According to r2SCAN, Cu2HgSiTe3S in No. 8 has an E_f of -0.21 eV atom⁻¹.
According to r2SCAN, the WFeB(001) surface in No. 62 has a surface energy σ of 3.25 J/m2.
At the HSE06 level, Cu2SeBr in No. 122 shows a crystal density of 5.29 g/cm^3 and an energy relative to the most stable decomposition products of 88 meV per atom.
According to r2SCAN, the (011) surface of AlTi2O5 in Cmcm has a surface energy σ of 0.97 J/m2.
According to Boltzmann equation in the hybrid HSE06, Ca2LaSnN in P4/mmm (remark: without scattering by electrons; metallic, and in good metals electrons carry most of the heat; the lattice part leaves out scattering by electrons, so may be too high) has a κL anisotropy (max/min) at 300 K from the HSE06 phonon BTE of 1.06, a smallest eigenvalue of κ_lat (HSE06, phonon BTE, T = 300 K) of 2.74 W/m·K, a direction-averaged lattice thermal conductivity κ_lat at 300 K from the HSE06 phonon BTE of 2.79 W/m·K and a HSE06 mean lattice thermal conductivity κ_lat at 300 K including boundary scattering in 50 nm grains of 2.2 W/m·K.
According to HSE06, wurtzite-derived ZnTiN2 has an atomic volume of 12.0 Å3/atom.
At the an optimally tuned hybrid (PBE-based, with a spin-orbit correction) level, Ag2SnTeS2 in No. 36 shows a min. direct gap minus Eg (optimally tuned hybrid DFT) of 0.00 eV.
At the r²SCAN+rVV10 level, the (13-3) surface of Ga2TeSe2 in Cc shows a surface energy σ of 0.52 J/m2.